{"formula": "tetragonal Ga₆PtLa", "sg": "No. 123", "xc": "r²SCAN", "ΔH_f [eV/atom]": -0.65}
{"formula": "orthorhombic In₅Rh₃La₂", "sg": "No. 36", "xc": "r²SCAN", "plasma energy [eV]": 2.81, "Fermi velocity v_F (rms) [×10⁵ m/s]": 3.40, "product of electrical resistivity ρ and carrier mean free path λ [×10⁻¹⁶ Ω m²]": 22.9, "ħω_p,min [eV]": 1.55, "ω_p,max [eV]": 4.07, "ρ_0λ along the best axis [×10⁻¹⁶ Ω m²]": 11.6}
{"formula": "RDP (rubidium dihydrogen phosphate)", "sg": "No. 122", "xc": "r²SCAN", "computed direct band gap [eV]": 6.23}
{"formula": "CoCr2TiO6", "sg": "R3", "xc": "r²SCAN+U", "bulk modulus divided by modulus of rigidity": 2.18, "longitudinal elastic wave velocity (v_l) [km s⁻¹]": 8.27, "shear wave velocity [km s⁻¹]": 4.41, "mean acoustic wave velocity [km s⁻¹]": 4.93, "Debye temp. [K]": 680, "minimum phonon thermal conductivity [W/m-K]": 2.0}
{"formula": "SrSnSi3O9", "sg": "P-6c2", "xc": "r²SCAN", "conduction-band effective mass parallel to the ab plane [m_e]": 0.54, "electron effective mass along c [m_e]": 0.47}
{"formula": "orthorhombic Ir₅Zr", "sg": "No. 65", "xc": "r²SCAN", "mean Bader charge on zirconium atoms [e]": 1.86, "mean Bader charge on iridium atoms [e]": -0.37}
{"formula": "triclinic C₄₂H₃₀N₂O₂", "sg": "No. 2", "xc": "r²SCAN+rVV10", "energy separation between the two highest valence bands [eV]": 0.07}
{"formula": "rhombohedral CeNaSe₂", "sg": "No. 166", "xc": "r²SCAN+rVV10", "magnetization M [μB per atom]": 0.25}
{"formula": "orthorhombic GaRu₂ScC", "sg": "No. 63", "xc": "r²SCAN", "CIE L*": 78, "CIELAB a* (+ red, − green)": -2, "CIELAB b*": 4, "metric chroma C*_ab": 4}
{"formula": "monoclinic Cu₃RhY₃", "sg": "No. 12", "xc": "r²SCAN", "spectral width of the indefinite-permittivity range [eV]": 0.00, "average interband ε₂ between 800 and 2500 nm": 37}
{"formula": "tetragonal Ga₅PdIr₄", "sg": "No. 123", "xc": "r²SCAN", "electron occupation of the 4p subshell per gallium atom": 2.1, "DOS-weighted average of E − E_F over occupied Ga 4p states [eV]": -5.23}
{"formula": "Bi2MnF12", "sg": "P1", "xc": "r²SCAN+U", "mean atoms-in-molecules (AIM) basin volume for Bi [Å^3]": 14.4, "mean atoms-in-molecules (AIM) basin volume for Mn [Å^3]": 6.3, "mean atoms-in-molecules (AIM) basin volume for F [Å^3]": 13.8}
{"formula": "triclinic C₂₄H₁₆N₈O₁₂", "sg": "No. 2", "xc": "r²SCAN+rVV10", "closest C–C contact distance [angstrom]": 1.38}
{"formula": "tetragonal NiMnGe", "sg": "No. 129", "observed": "NiMnGe (TiNiSi type, Pnma): ordered moment 2.86 μB (for Mn, 80 K, approximate literature value)", "xc": "r²SCAN", "site-projected magnetic moment of Mn [μ_B]": 3.53, "site-projected magnetic moment of Ni [μ_B]": -0.19, "site-projected magnetic moment of Ge [μ_B]": -0.13}
{"formula": "hexagonal IrMg₃Ca₂", "sg": "No. 194", "xc": "r²SCAN", "electron occupation of the 5d subshell per iridium atom": 8.8, "DOS-weighted average of E − E_F over occupied Ir 5d states [eV]": -1.86}
{"formula": "V6IrSn", "sg": "Pm-3", "xc": "r²SCAN", "plasma energy [eV]": 2.71, "Fermi velocity v_F (rms) [×10⁵ m/s]": 2.07, "product of electrical resistivity ρ and carrier mean free path λ [×10⁻¹⁶ Ω m²]": 15.3}
{"formula": "trigonal Be₈Os₃Ti", "sg": "No. 156", "xc": "r²SCAN", "mean Bader charge on titanium atoms [e]": 1.42, "mean Bader charge on osmium atoms [e]": -3.27}
{"formula": "ZrNiPt6", "sg": "C2/m", "xc": "r²SCAN", "Fermi-level DOS projected onto Zr 4d orbitals (per eV per Zr atom)": 0.30, "Fermi-level DOS projected onto Ni 3d orbitals (per eV per Ni atom)": 0.59, "Fermi-level DOS projected onto Pt 5d orbitals (per eV per Pt atom)": 0.85}
{"formula": "trigonal Pt₃P₂S₈", "sg": "No. 164", "xc": "r²SCAN+rVV10", "mean Bader charge on platinum atoms [e]": 0.30, "mean Bader charge on phosphorus atoms [e]": 1.59, "mean Bader charge on sulfur atoms [e]": -0.51}
{"formula": "orthorhombic Ce₄N₂Te₃", "sg": "No. 62", "xc": "r²SCAN+rVV10", "magnetization M [μB per atom]": 0.44}
{"formula": "monoclinic CrBi₃Se₆", "sg": "No. 11", "xc": "r²SCAN+rVV10", "mean atoms-in-molecules (AIM) basin volume for Bi [Å^3]": 25.0, "mean atoms-in-molecules (AIM) basin volume for Cr [Å^3]": 11.3, "mean atoms-in-molecules (AIM) basin volume for Se [Å^3]": 31.2}
{"formula": "tetragonal NbHfCrO₆", "sg": "No. 102", "xc": "r²SCAN+U", "conduction-band effective mass parallel to the ab plane [m_e]": 1.8, "electron effective mass along c [m_e]": 1.2}
{"formula": "FeIr4CuGa2", "sg": "P4/mmm", "xc": "r²SCAN", "zz component of the Fe electric-field-gradient tensor in its principal axis system [×10²¹ V/m²]": 0.75, "asymmetry parameter η of the Fe EFG tensor": 0.00, "zz component of the Cu electric-field-gradient tensor in its principal axis system [×10²¹ V/m²]": 0.49, "asymmetry parameter η of the Cu EFG tensor": 0.00, "magnitude of the Cu quadrupole coupling constant [MHz]": 2.62, "highest-frequency Cu NQR line [MHz]": 1.31}
{"formula": "V3Fe2Ga2", "sg": "R-3m", "xc": "r²SCAN", "mean Bader charge on vanadium atoms [e]": 0.61, "mean Bader charge on iron atoms [e]": -0.53, "mean Bader charge on gallium atoms [e]": -0.39}